Calculated properties

According to ωB97X-D3(BJ), the pre-reaction complex of the gas-phase protolysis RhF$_6$ + CH$_3$C(O)OH → Rh(CH$_3$C(O)O)F$_5$ + HF (quartet electronic state) has a Rh–F separation for the bond that undergoes scission in the reaction of 2.02 Å, a Mayer bond order of the Rh–F bond broken in the reaction of 0.42, a H–O separation for the bond that undergoes scission in the reaction of 1.20 Å, a Mayer bond order of the H–O bond broken in the reaction of 0.50, a d(Rh–O) for the bond formed by the reaction of 3.72 Å and a Mayer bond order of the Rh–O bond formed in the reaction of 0.00. According to ωB97X-D3(BJ), the ligand-exchange pathway from RhHF$_5$ + BH$_3$ to RhH$_2$F$_4$ + BH$_2$F in the gas phase (remark: a species has a lower, rearranged form) has an internuclear separation of the reacting Rh–F bond in the first reactant of 1.90 Å, a Mayer bond order of the reacting Rh-F bond in the first reactant of 0.77 and a Hirshfeld charge of Rh in the first reactant of 0.92 e. According to ωB97X-D3(BJ), the gas-phase reaction RhCl3F3 + HCl → RhCl4F2 + HF (remark: a ground state's spin is unsure; a species has a lower, rearranged form) has an internuclear separation of the reacting Rh–F bond in the first reactant of 1.86 Å, a Mayer bond order of the reacting Rh-F bond in the first reactant of 0.82 and a Hirshfeld charge of Rh in the first reactant of 0.69 e.